Calculated properties

Q: What does r2SCAN give for tetragonal (P42/nmc) HfO2 with La on 6.25% of the cation sites and compensating vacancies on 1.56% of the O sites (clamped to the polar phase's (001) plane at -3% biaxial strain, in its own lowest orientation, one quasi-random Hf30La2O63 cell) (remark: not checked against measurements; the tetragonal cell is distorted, and is tetragonal only on average)?
A: The theoretical band gap (counting any defect levels) is 4.64 eV.

Task: estimate the HSE06 on r2SCAN+rVV10 geometries result for phosphorus-substituted GaN in the wurtzite structure at an anion-site concentration of 4.17% (stress-free Ga48P2N46 supercell, lowest-barrier unconstrained polarization reversal pathway found in 48 f.u.).
Answer: theoretical band gap (at the transition state) 2.50 eV

Q: What does rev-vdW-DF2 give for an antiparallel bilayer of GaSe-type AlSe on GaSe in AbbA BaaB stacking (atomic planes listed from the bottom, A/B/C for anions, layers strained to share one in-plane unit cell) (remark: not checked against measurements)?
A: The theoretical band gap is 1.64 eV.

Task: estimate the HSE06 on r2SCAN+rVV10 geometries result for cubic rocksalt (B1) GaN with lithium and titanium substituting 4.17% and 8.33% of the cations, respectively (stress-free, Ga42Ti4Li2N48 SQS supercell, one configuration) (remark: this method missed its lab check).
Answer: theoretical band gap (counting any defect levels) 2.36 eV

Q: What does HSE06 give for ZrO2, tetragonal, S.G. P42/nmc, cation sites 3.12% Ge and 3.12% Ce (stress-free, Zr30GeCeO64 SQS supercell, one configuration) (remark: not checked against measurements)?
A: The theoretical band gap (counting any defect levels) is 4.32 eV.

Q: What does HSE06 on r2SCAN+rVV10 geometries give for non-polar orthorhombic (Pbcn) HfO2 with Ba on 6.25% of the cation sites and Nb on 12.5% of the cation sites (stress-free, one quasi-random Hf26Nb4Ba2O64 cell) (remark: not checked against measurements)?
A: The theoretical band gap (counting any defect levels) is 4.51 eV.

Q: What does HSE06 on r2SCAN+rVV10 geometries give for wurtzite ZnS doped with 8.33% Ca on the cation sites (stress-free, single Zn44Ca4S48 special quasirandom structure, lowest-barrier path found without constraints for polarization reversal in 48 formula units)?
A: The theoretical band gap (at the transition state) is 3.35 eV.

Q: What does HSE06 on r2SCAN+rVV10 geometries give for Sn-substituted ZrO2 with the tetragonal P42/nmc structure and an Sn cation fraction of 6.25% (in-plane lattice fixed to the polar phase's (111) plane at +2% biaxial strain, most stable orientation of this phase, one Zr30Sn2O64 special quasirandom structure) (remark: not checked against measurements; the tetragonal cell is distorted, and is tetragonal only on average)?
A: The theoretical band gap (counting any defect levels) is 5.72 eV.

Q: What does LDA give for scandium-doped tetragonal ZrO2 (space group P42/nmc) with Sc on 12.5% of its cation sites and compensating vacancies on 3.12% of its O sites (in-plane lattice fixed to the polar phase's (111) plane at +2% biaxial strain, most stable orientation of this phase, one Zr28Sc4O62 special quasirandom structure) (remark: not checked against measurements; the tetragonal cell is distorted, and is tetragonal only on average)?
A: The theoretical band gap (counting any defect levels) is 3.87 eV.

Task: estimate the HSE06 on r2SCAN+rVV10 geometries result for polar orthorhombic (Pca21) HfO2 with Y on 6.25% of the cation sites and compensating vacancies on 1.56% of the O sites (in-plane lattice fixed to the polar phase's (001) plane at 0% biaxial strain, most stable orientation of this phase, one Hf30Y2O63 special quasirandom structure) (remark: not checked against measurements).
Answer: theoretical band gap (counting any defect levels) 4.94 eV

Task: estimate the LDA result for Hf0.5Zr0.5O2, tetragonal, S.G. P42/nmc, cation sites 6.25% Ba and 6.25% W (stress-free, Hf14Zr14Ba2W2O64 SQS supercell, one configuration) (remark: not checked against measurements; the tetragonal cell is distorted, and is tetragonal only on average).
Answer: theoretical band gap (counting any defect levels) 2.77 eV

Q: What does LDA give for Si-substituted Hf0.75Zr0.25O2 with the tetragonal P42/nmc structure and an Si cation fraction of 3.12% (stress-free, Hf23Zr8SiO64 SQS supercell, one configuration) (remark: not checked against measurements; the tetragonal cell is distorted, and is tetragonal only on average)?
A: The theoretical band gap (counting any defect levels) is 4.09 eV.

Task: estimate the r2SCAN result for P42/nmc HfO2 with S replacing 3.12% of the anions (unstrained Hf32O62S2 supercell) (remark: not checked against measurements; the tetragonal cell is distorted, and is tetragonal only on average).
Answer: theoretical band gap (counting any defect levels) 3.94 eV

Task: estimate the PBEsol result for GaN in the flat-layer P6_3/mmc-type hexagonal structure (planarity imposed), with Zn on 4.17% and Sn on 4.17% of cation sites (stress-free, Ga44Zn2Sn2N48 SQS supercell, one configuration) (remark: the same calculation in HSE06 missed its lab check).
Answer: theoretical band gap (counting any defect levels) 1.18 eV

Q: What does HSE06 on r2SCAN+rVV10 geometries give for polar orthorhombic (Pca21) HfO2 with Ca on 6.25% of the cation sites and compensating vacancies on 3.12% of the O sites ((111) film at +2% biaxial strain, one quasi-random Hf30Ca2O62 cell, lowest unconstrained path found for polarization reversal in 32 formula units)?
A: The theoretical band gap (at the transition state) is 5.24 eV.

Task: estimate the HSE06 on r2SCAN+rVV10 geometries result for monoclinic ZrO2, space group P21/c (+2% biaxial strain relative to the polar phase's (011) plane, lowest-energy orientation for this phase) (remark: not checked against measurements).
Answer: theoretical band gap 5.52 eV

Q: What does r2SCAN+rVV10 give for cubic rocksalt (B1) AlN with strontium and hafnium substituting 12.5% and 12.5% of the cations, respectively (stress-free, Al36Sr6Hf6N48 SQS supercell, one configuration) (remark: the same calculation in HSE06 missed its lab check)?
A: The theoretical band gap (counting any defect levels) is 2.58 eV.

Task: estimate the DD-PBE0 on r2SCAN+rVV10 geometries result for Ca5Hf4O13 (Cmc21, orthorhombic).
Answer: theoretical band gap 6.81 eV

Task: estimate the HSE06 on r2SCAN+rVV10 geometries result for wurtzite GaN with 16.7% Zn and 16.7% Si on the cation sublattice ((0001)-oriented film at -2% biaxial strain, single Ga32Zn8Si8N48 special quasirandom structure, lowest unconstrained polarization-switching path found for 48 formula units).
Answer: theoretical band gap (at the transition state) 2.76 eV

Task: estimate the HSE06 on r2SCAN+rVV10 geometries result for a bilayer of HfSSe (Se-Hf-S from the bottom) on HfSSe (S-Hf-Se from the bottom) in AbC AbC stacking (stacking listed bottom to top, anions in uppercase) (remark: not checked against measurements).
Answer: theoretical band gap 1.48 eV

Q: What does HSE06 on r2SCAN+rVV10 geometries give for antipolar orthorhombic (Pbca) ZrO2 with Er on 6.25% of the cation sites and compensating vacancies on 1.56% of the O sites (clamped to the polar phase's (111) plane at +2% biaxial strain, in its own lowest orientation, one quasi-random Zr30Er2O63 cell) (remark: not checked against measurements; 4f levels left out)?
A: The theoretical band gap (counting any defect levels) is 5.08 eV.

Task: estimate the HSE06 on r2SCAN+rVV10 geometries result for polar orthorhombic (Pca21) ZrO2 with N on 1.56% of the anion sites and Cl on 1.56% of the anion sites (stress-free, Zr32O62NCl cell, uniform polarization reversal through the tetragonal structure).
Answer: theoretical band gap (at the transition state) 5.21 eV

Task: estimate the HSE06 on r2SCAN+rVV10 geometries result for an NbOI2-type monolayer of NbOClI (Cl above, I below) (relaxed from a polar start) (remark: not checked against measurements).
Answer: theoretical band gap 1.75 eV

Q: What does r2SCAN+rVV10 give for non-polar orthorhombic (Pbcn) HfO2 with La on 12.5% of the cation sites and compensating vacancies on 3.12% of the O sites, with the dopants clustered on neighbouring sites (unstrained Hf28La4O62 supercell) (remark: not checked against measurements)?
A: The theoretical band gap (counting any defect levels) is 3.88 eV.

Q: What does HSE06 on r2SCAN+rVV10 geometries give for w-AlN with 6.25% Si and 2.08% compensating vacancies on the cation sublattice (biaxially strained (+1%) (0001) film, single Al44Si3N48 SQS, coherent polarization reversal through the layered hexagonal phase)?
A: The theoretical band gap (at the transition state) is 4.61 eV.

Task: estimate the HSE06 on r2SCAN+rVV10 geometries result for Al/Mo co-substituted Pca2₁ HfO2 (Al on 6.25% of cation sites, Mo on 3.12% of cation sites) (stress-free, Hf29Al2MoO64 SQS supercell, one configuration) (remark: not checked against measurements).
Answer: theoretical band gap (counting any defect levels) 3.19 eV

Q: What does DD-PBE0 on r2SCAN+rVV10 geometries give for (Dy + Ta)-doped rutile TiO2 (16-f.u. cell, Ti sites substituted with 1 Dy and 1 Ta) (minimum-energy configuration among those examined, no residual stress, sp. gr. Cm) (remark: not checked against measurements; the rutile cell can't hold a distortion that may lower it; 4f levels left out)?
A: The theoretical band gap is 3.07 eV.

Task: estimate the r2SCAN+rVV10 result for a bilayer of WSiGeN4 (N-Si-N-W-N-Ge-N from the bottom) in AbBcBbA CaAbAaC stacking (stacking listed bottom to top, anions in uppercase) (remark: not checked against measurements).
Answer: theoretical band gap 1.16 eV

Task: estimate the HSE06 on r2SCAN+rVV10 geometries result for wurtzite AlN with 16.7% Zn and 16.7% Zr on the cation sublattice (biaxially strained (+2%) (0001) film, single Al32Zn8Zr8N48 SQS, coherent polarization reversal through the layered hexagonal phase).
Answer: theoretical band gap (at the transition state) 1.70 eV

Task: estimate the HSE06 on r2SCAN+rVV10 geometries result for La/V co-substituted Pca2₁ HfO2 (La on 3.12% of cation sites, V on 3.12% of cation sites) (stress-free, single Hf30LaVO64 special quasirandom structure, collective polarization reversal through the nonpolar tetragonal intermediate) (remark: the tetragonal structure is distorted).
Answer: theoretical band gap (at the transition state) 3.49 eV

Q: What does r2SCAN give for cubic zinc-blende AlN with 16.7% of the cations substituted by B and 16.7% by Gd (stress-free, Al32B8Gd8N48 SQS supercell, one configuration) (remark: the same calculation in HSE06 missed its lab check; 4f levels left out)?
A: The theoretical band gap (counting any defect levels) is 2.25 eV.

Q: What does HSE06 on r2SCAN+rVV10 geometries give for perovskite SrHfO3:Na,F (1 Na_Sr + 1 F_O per 8 f.u.) (lowest-energy configuration found, zero stress, space group Pm) (remark: not checked against measurements)?
A: The theoretical band gap is 5.87 eV.